Simulation summary

* a free-standing (100) film of 6 cation layers cut from non-polar orthorhombic (Pbcn) ZrO2, indexed on a 5.0 × 5.6 × 5.2 Å cell, at -1.5% biaxial strain, bare: r2SCAN+rVV10 (remark: not checked against measurements; the Pbcn crystal isn't quite a minimum; the film left that phase as it relaxed, and what it became depends on the search) mean bond length of O bound to 2 cations (at the surface) 1.98 Å, mean Bader charge of O bound to 2 cations (at the surface) -1.21 e, mean bond length of O bound to 4 cations (at the surface) 2.27 Å, mean Bader charge of O bound to 4 cations (at the surface) -1.39 e
* free-standing (001) slab of nonpolar orthorhombic (Pbcn) HfO$_{2}$ with 2 cation layers, indices in the a, b, c = 4.9, 5.7, 5.2 Å setting, adsorbate-free: r2SCAN+rVV10 (remark: not checked against measurements; the film left that phase as it relaxed, and what it became depends on the search) mean bond length of O bound to 2 cations (at the surface) 2.03 Å, mean Bader charge of O bound to 2 cations (at the surface) -1.30 e, mean bond length of O bound to 3 cations (at the surface) 2.05 Å, mean Bader charge of O bound to 3 cations (at the surface) -1.29 e
* substrate-free SnO$_{2}$ film (tetragonal rutile, P42/mnm) with (101) orientation and 6 layers of cations, under +2% biaxial strain, clean surfaces: r2SCAN+rVV10 (remark: not checked against measurements) mean bond length of O bound to 2 cations (at the surface) 2.00 Å, mean Bader charge of O bound to 2 cations (at the surface) -1.19 e, mean bond length of O bound to 3 cations (at the surface) 2.15 Å, mean Bader charge of O bound to 3 cations (at the surface) -1.25 e
* a free-standing (110) film of 6 cation layers cut from tetragonal (P42/nmc) Hf0.5Zr0.5O2, indexed on a 3.6 × 3.6 × 5.2 Å cell, Hf and Zr in alternate planes, with 1 × (O added as a peroxide) on each face per 26 Å² cell: r2SCAN+rVV10 (remark: not checked against measurements; it may have no barrier to the lower form; only metastable) mean bond length of O bound to 2 cations (at the face with the lower vacuum level) 2.03 Å, mean Bader charge of O bound to 2 cations (at the face with the lower vacuum level) -1.24 e, mean bond length of O bound to 4 cations (at the face with the lower vacuum level) 2.24 Å, mean Bader charge of O bound to 4 cations (at the face with the lower vacuum level) -1.34 e, mean bond length of peroxide O bound to 2 cations (at the face with the lower vacuum level) 2.22 Å, mean Bader charge of peroxide O bound to 2 cations (at the face with the lower vacuum level) -0.69 e
* a free-standing (101) film of 6 cation layers cut from rutile (P42/mnm) TiO2, at +2% biaxial strain, bare: r2SCAN+rVV10 (remark: not checked against measurements) mean bond length of O bound to 2 cations (at the surface) 1.84 Å, mean Bader charge of O bound to 2 cations (at the surface) -1.10 e, mean bond length of O bound to 3 cations (at the surface) 2.03 Å, mean Bader charge of O bound to 3 cations (at the surface) -1.21 e
* unsupported 12-cation-layer slab model of the (10$\bar{1}$0) surface of α-Al$_{2}$O$_{3}$ (corundum, R$\bar{3}$c), bare slab, lateral cell dimensions optimized, areas based on the original cut, indices in the 4.8 × 4.8 × 13.0 Å basis: r2SCAN+rVV10 (remark: not checked against measurements) mean bond length of O bound to 2 cations (at the surface) 1.76 Å, mean Bader charge of O bound to 2 cations (at the surface) -1.63 e, mean bond length of O bound to 3 cations (at the surface) 1.87 Å, mean Bader charge of O bound to 3 cations (at the surface) -1.66 e